{"compound": "orthorhombic lead(II) zirconate", "system": "interstitial As", "method": "HSE06 hybrid DFT", "distance from the As atom to its nearest neighbour, O (charge +5) [Å]": 1.77, "distance from the As atom to its nearest neighbour, O (charge +3) [Å]": 1.75, "distance from the As atom to its nearest neighbour, O (charge +2) [Å]": 1.80, "distance from the As atom to its nearest neighbour, O (charge -1) [Å]": 2.12, "distance from the As atom to its nearest neighbour, Pb (charge -3) [Å]": 2.68}